DFT results

Within TASK, N_i point defect near the SiO2-on-Si3N4 interface (within amorphous SiO2, 1.2 Å off interface 1, attached to 1 N in charge state q = +3, to 3 Si in charge state q = -3) (remark: one site in one model; includes a wider rearrangement of the stack; the defect moves or rebonds away from this site; not converged with the cell's size; its depth differs with its charge; the same calculation in HSE06 missed its lab check) is found to have a trap energy ET − EV for the -1/-3 transition, with respect to the a-Si3N4 valence band of 2.14 eV.

an N vacancy near the interface of amorphous Al2O3 on amorphous Si3N4 (4.1 Å into the amorphous Si3N4 from interface 2, at a site bonded to 2 Si) was studied in HSE06 (remark: one site in one model; this method missed its lab check), where its trap energy ET − EV for the +1/0 transition, with respect to the a-Si3N4 valence band equals 2.93 eV, its EC − Et (+1/0, a-Si3N4) equals 1.52 eV, its trap energy ET − EV for the +1/0 transition, with respect to the a-Al2O3 valence band equals 5.05 eV, its EC − Et (+1/0, a-Al2O3) equals 0.38 eV, its trap energy ET − EV for the 0/-1 transition, with respect to the a-Si3N4 valence band equals 2.98 eV and its EC − Et (0/-1, a-Si3N4) equals 1.46 eV.